DFT results

## 4-atom Pd cluster on the Pt(111) surface, minimum-energy configuration found, non-reacted with the surface
DFT-PBEsol results
remark: the same calculation in r2SCAN+rVV10 missed its lab check
binding energy per atom against isolated adatoms (positive if bound): 0.25 eV
energy to detach one atom as an isolated adatom: 0.40 eV
energy per atom relative to the bulk metal: 0.53 eV
binding energy per atom against free atoms (positive if bound): 3.92 eV
energy to split into adsorbed clusters of 2 and 2 atoms: 0.61 eV